Calculated properties

According to transition-state theory on r2SCAN+rVV10, the reaction O-H* + MoCl5 → O-MoCl4* + HCl at a full inhibitor layer of (dimethylamino)dimethyl(3,3,3-trifluoropropyl)silane (bound by SiMe2(C2H4CF3)(NMe2) + H* → SiC5H10F3* + C2H7N; 2.1 per nm²), less one molecule per cell, on amorphous SiO₂ film surface with an areal OH density of 4.1/nm² (surface cell area 1.45 nm², p = 10 Pa) (remark: not checked against measurements; one patch of a glass that a learned potential made; the slab has a lower form; with estimated vibrations) has an Arrhenius activation energy at 400 °C, relative to the adsorbed state of 0.84 eV, a log₁₀ of the Arrhenius prefactor for the surface reaction starting from the adsorbed state, in s⁻¹, at 400 °C of 13.2, a log10 of the first-order rate constant for reaction of the adsorbed species, in s⁻¹, at 400 °C of 6.9, a log10 k_r (reverse reaction, k_r in s⁻¹) at 400 °C of 8.3 and a log10 of the reaction probability at 400 °C of -4.3.

According to transition-state theory on HSE06-D3(BJ)//r2SCAN+rVV10, the reaction O-H* + HfCp(NMe2)3 → O-Hf(C5H5)(NMe2)2* + HNMe2 (HfCp(NMe2)3 = (cyclopentadienyl)tris(dimethylamido)hafnium) at a full inhibitor layer of 1-hexyne (bound by BuCCH + OH* → C6H9* + H2O; 5.0 per nm²), less one molecule per cell, on amorphous HfO₂ film surface with an areal OH density of 6.7/nm² (surface cell area 1.19 nm², p = 10 Pa) (remark: not checked against measurements; from a constrained structure, not a true saddle; one patch of a glass that a learned potential made; with estimated vibrations) has an Arrhenius activation energy at 250 °C, relative to the adsorbed state of 3.62 eV, a log10 of the first-order rate constant for reaction of the adsorbed species, in s⁻¹, at 250 °C of -26.8 and a log10 of the reaction probability at 250 °C of -39.1.

According to transition-state theory on r2SCAN+rVV10, the reaction Cu(dmap)2 → Cu(dmap)* + dmap* (Cu(dmap)2 = bis(1-dimethylamino-2-propoxo)copper) on clean TiN(100) (surface cell area 1.78 nm², p = 10 Pa) (remark: this method missed its lab check on sticking probabilities; a higher saddle may lie on the way; a lower path may exist; a structure isn't fully relaxed; the adsorbed molecule has a nearly broken bond) has an Arrhenius activation energy at 250 °C, relative to the adsorbed state of 0.78 eV, a log₁₀ of the Arrhenius prefactor for the surface reaction starting from the adsorbed state, in s⁻¹, at 250 °C of 13.0, a log10 of the first-order rate constant for reaction of the adsorbed species, in s⁻¹, at 250 °C of 5.5 and a log10(r_fwd / s⁻¹) per site at 250 °C, reverse reaction neglected of 4.1.

According to transition-state theory on rev-vdW-DF2//r2SCAN+rVV10, the reaction AlHMe2 → AlMe2* + H* (AlHMe2 = hydridodimethylaluminium) at a full inhibitor layer of butanethiol (bound by BuSH → C4H9S* + ½ H2; 6.1 per nm²), less one molecule per cell, on clean Cu(111) (surface cell area 1.48 nm², p = 10 Pa) (remark: not checked against measurements; with estimated vibrations) has an Arrhenius activation energy at 250 °C, relative to the adsorbed state of 0.29 eV, a log10 of the first-order rate constant for reaction of the adsorbed species, in s⁻¹, at 250 °C of 10.5, a log10 k_r (reverse reaction, k_r in s⁻¹) at 250 °C of 9.9 and a log10 of the reaction probability at 250 °C of 0.0.

At the transition-state theory on optB88-vdW//r2SCAN+rVV10 level, the reaction HfCp(NMe2)3 → C11H22HfN3* + H* (by C-H scission; HfCp(NMe2)3 = (cyclopentadienyl)tris(dimethylamido)hafnium) at a full inhibitor layer of benzenethiol (bound by PhSH → C6H5S* + ½ H2; 1.9 per nm²) on clean Ru(0001) (surface cell area 1.57 nm², p = 10 Pa) (remark: not checked against measurements; the inhibitors move aside, over an unknown barrier; with estimated vibrations) shows an Arrhenius activation energy at 250 °C, relative to the adsorbed state of 1.06 eV, a log10 of the first-order rate constant for reaction of the adsorbed species, in s⁻¹, at 250 °C of -1.9, a log10 k_r (reverse reaction, k_r in s⁻¹) at 250 °C of 7.3 and a log10 of the reaction probability at 250 °C of -12.2.

At the transition-state theory on optB88-vdW//r2SCAN+rVV10 level, the reaction MoCl5 → MoCl5* (between the inhibitors) at a full inhibitor layer of 1-octanethiol (bound by OctSH → C8H17S* + ½ H2; 6.1 per nm²), less one molecule per cell, on clean W(110) (surface cell area 1.48 nm², p = 10 Pa) (remark: not checked against measurements; from a constrained structure, not a true saddle; the adsorbed precursor is ionized, so this holds only at about one per cell; the inhibitors move aside, over an unknown barrier; the top may be a constrained point on the way into the layer; with estimated vibrations) shows an Arrhenius activation energy at 400 °C, relative to the adsorbed state of 0.70 eV and a log10 of the first-order rate constant for reaction of the adsorbed species, in s⁻¹, at 400 °C of 6.9.